First-principles data

Task: estimate the HSE result for interstitial O near the interface of amorphous SiO2 on amorphous InGaZnO4 (3.0 Å into the amorphous InGaZnO4 from interface 2, bonded to 1 In + 1 O at charge +1, bonded to 3 In at charge -2) (remark: one site in one model; shallow levels aren't counted; includes a wider rearrangement of the stack; its depth differs with its charge).
Answer: stable charge with the Fermi level at the VBM of amorphous InGaZnO4 1 e and stable charge with the Fermi level at the CBM of amorphous InGaZnO4 -2 e

Q: What does HSE give for an O vacancy with added NH near the interface of amorphous Al<sub>2</sub>O<sub>3</sub> on amorphous InGaZnO<sub>4</sub> (distance from interface 2 into the amorphous Al<sub>2</sub>O<sub>3</sub>: 0.4 Å) (remark: one site in one model; shallow levels aren't counted; the passivant doesn't stay bonded at the defect; includes a wider rearrangement of the stack; a charge that is stable in HSE06 wasn't tried in r2SCAN)?
A: The stable charge with the Fermi level at the VBM of amorphous InGaZnO4 is 4 e and the stable charge with the Fermi level at the CBM of amorphous InGaZnO4 is 0.00 e.